CdBeTe2 (Cm, #8) by r2SCAN+rVV10 -> modulus of elasticity in shear 23.5 GPa, tensile modulus 60.9 GPa, Poisson ratio 0.30, theoretical density 5.61 g/cc, bulk modulus 50.1 GPa, A^U 0.57
Ta3Mo2Fe (P4/mmm, #123) by r²SCAN -> 11 component of the elastic stiffness tensor in Voigt notation 376 GPa, 12 component of the elastic stiffness tensor in Voigt notation 145 GPa, 13 component of the elastic stiffness tensor in Voigt notation 148 GPa, 33 component of the elastic stiffness tensor in Voigt notation 392 GPa, 44 component of the elastic stiffness tensor in Voigt notation 62.1 GPa, 66 component of the elastic stiffness tensor in Voigt notation 71.7 GPa
ScTiPt2Cu2Al2 (P-4m2) by r²SCAN -> modulus of elasticity in shear 46.9 GPa, tensile modulus 128 GPa, Poisson ratio 0.37, theoretical density 9.29 g/cc, bulk modulus 159 GPa, A^U 1.9
K3LiP2O7 (C2221) by r2SCAN shifted to the HSE06 gap -> zero-frequency electronic refractive index 1.54, electronic dielectric constant 2.37, refractive index n (λ = 589 nm) 1.55, birefringence Δn at long wavelengths 0.006, Δn(589 nm) 0.007, Abbe number 82
Ba3MnGe2O8 (P-3m1, #164) by r2SCAN+U -> electron effective mass mn* (density of states) 0.39 m₀, effective density of states at the conduction band edge at room temperature 6.1e+18 cm⁻³, energy distance to the next-lowest conduction band with the same spin orientation 1.03 eV, mh* 3.3 m₀, density-of-states mass md* for holes 7.7 m₀, Nv at room temperature 5.4e+20 cm⁻³
RaCuFeCmO5 (P4mm, #99) by r2SCAN+U -> valence-band hole effective mass within the ab plane 2.1 m₀, hole effective mass along the c axis 38 m₀
Ba7Bi4O (C2/m) by r2SCAN+rVV10 -> B0 23 GPa
Pd12PtSn3 (P4/mmm, #123), Sn-119 Moessbauer spectrometry by r²SCAN -> average isomer shift relative to CaSnO3 or SnO2 1.60 mm/s
Tl2DyScS4 (P2/m, #10) by r²SCAN -> conduction-band effective mass 0.79 m₀
Cu2AgAl2 (P4/mbm, #127) by r²SCAN -> formation energy from the elements -0.09 eV per atom
SrGa2Si2 (P-3m1, #164) by HSE06 -> calculated E_gap 0.00 eV
MgZrRhIr (F-43m, #216) by r²SCAN -> wavelength of the reflectance dip 460 nm, reflectivity at the dip wavelength 36 %
CaRhPd (Imma, #74) by r²SCAN -> formation energy from the elements -0.56 eV per atom
Ca2PdAg (P4/mmm, #123) by r²SCAN -> ratio of absorption cross-section to particle volume for a small sphere suspended in water at wavelengths of 400 to 700 nm 46 μm²/μm³, ratio of absorption cross-section to particle volume for a small sphere suspended in water at wavelengths of 700 to 1350 nm 3.9 μm²/μm³
BaV2O6 (C2/m, #12) by r²SCAN -> principal component of the electric field gradient at the barium site 5.11 ×10²¹ V/m², asymmetry parameter η of the Ba EFG tensor 0.28, magnitude of CQ(Ba) 29.2 MHz, maximum barium nuclear quadrupole resonance (NQR) frequency 14.8 MHz, principal component of the electric field gradient at the vanadium site 5.33 ×10²¹ V/m², asymmetry parameter η of the V EFG tensor 0.24
C12H14N4O3 (P-1) by r2SCAN+rVV10 -> electron occupation of the 2p subshell per carbon atom 2.8, centroid of the occupied C 2p PDOS (E_VBM = 0) -4.43 eV, electron occupation of the 1s subshell per hydrogen atom 0.7, centroid of the occupied H 1s PDOS (E_VBM = 0) -4.81 eV, electron occupation of the 2p subshell per oxygen atom 4.4, centroid of the occupied O 2p PDOS (E_VBM = 0) -3.93 eV
TaPd5Pt6 (Immm) by r²SCAN -> electron occupation of the 5d subshell per tantalum atom 3.6, occupied Ta 5d band center relative to the Fermi level -3.82 eV, electron occupation of the 4d subshell per palladium atom 9.3, occupied Pd 4d band center relative to the Fermi level -2.82 eV, electron occupation of the 5d subshell per platinum atom 8.9, occupied Pt 5d band center relative to the Fermi level -3.33 eV
Sr3Pt2In3 (C2/m, #12) by r²SCAN -> optical reflectivity R at 450 nm 48 %, optical reflectivity R at 550 nm 59 %, optical reflectivity R at 633 nm 61 %, optical reflectivity R at 650 nm 63 %
C10H17Cl5ORuS2 (P-1) by r2SCAN+rVV10 -> principal component of the electric field gradient at the ruthenium site 3.24 ×10²¹ V/m², asymmetry parameter η of the Ru EFG tensor 0.89, magnitude of CQ(Ru) 36.0 MHz, maximum ruthenium nuclear quadrupole resonance (NQR) frequency 9.69 MHz, principal component of the electric field gradient at the oxygen site 0.66 ×10²¹ V/m², asymmetry parameter η of the O EFG tensor 0.10
La6CoSn2 (Fm-3m, #225) by r²SCAN -> formation energy from the elements -0.52 eV per atom
AgGaSiO4 (I-4, #82) by r²SCAN -> principal component of the electric field gradient at the silicon site 0.069 ×10²¹ V/m², asymmetry parameter η of the Si EFG tensor 0.00, principal component of the electric field gradient at the oxygen site 7.06 ×10²¹ V/m², asymmetry parameter η of the O EFG tensor 0.75, magnitude of CQ(O) 4.37 MHz, maximum oxygen nuclear quadrupole resonance (NQR) frequency 1.20 MHz
C20H36N4O4P2S4 (P-1, #2) by r2SCAN+rVV10 -> VB1–VB2 splitting 0.22 eV
SrTa3Se6 (P63/mcm, #193) by r2SCAN+rVV10 (remark: metallic, and in good metals electrons carry most of the heat) -> bulk-to-shear modulus ratio 1.64, longitudinal speed of sound 3.85 km s⁻¹, sound velocity vT (shear mode) 2.23 km s⁻¹, average acoustic velocity 2.48 km s⁻¹, Debye temperature 254 K, minimal lattice thermal conductivity (k_min) 0.55 W m⁻¹ K⁻¹
Ca3MgBr2Cl6 (C2/m, #12) by r2SCAN+rVV10 shifted to the HSE06 gap -> refractive index n for 589 nm light polarised at 30° to the c axis 1.72, refractive index along the b axis at 589 nm 1.74, index of refraction at 589 nm along a principal axis tilted 27° from a 1.75